Simulation summary

Crystal, Case, Theory, Remark, Base-10 logarithm of the uptake rate on W(110) relative to Si₃N₄ at 150 °C, Base-10 logarithm of the uptake rate on W(110) relative to Si₃N₄ at 250 °C, Base-10 logarithm of the uptake rate on W(110) relative to Si₃N₄ at 350 °C
bare W(110) versus amorphous Si₃N₄ with 4.3 NH₂ and 4.3 NH per nm², "initial uptake of tetrakis(dimethylamido)hafnium after the inhibitor benzaldehyde (100 Pa; a layer with a one-molecule gap in each cell wherever it stays), precursor gas at 10 Pa", transition-state theory on optB88-vdW//r2SCAN+rVV10 (no better than guessing on published processes), "r2SCAN+rVV10 missed its lab check on sticking probabilities; first steps on ideal surfaces, not a film's selectivity; one patch of a glass that a learned potential made; the slab has a lower form; this approach missed its lab check on selectivity; uptake on W(110) may be too high", 0.3, 1.9, 2.5